First-principles data

We ran r2SCAN+rVV10 on copper germanate (space group C2/m) (temperature: 300 K) and found that its lattice thermal conductivity κL of an individual 100 nm crystallite along the a axis is 3.4 W m-1 K-1, its intragrain lattice thermal conductivity along b for a grain size of 100 nm is 19 W m-1 K-1 and its c-axis lattice thermal conductivity of a single 100 nm grain is 2.6 W m-1 K-1.